Calculated properties

[PET-OMat-S (machine-learned potential)] trimagnesium diantimonide [Pn-3m, #224]: formation energy = -0.24 eV/atom; vs lab value: Mg3Sb2 (P-3m1): formation enthalpy -71.7 kcal/mol (298 K)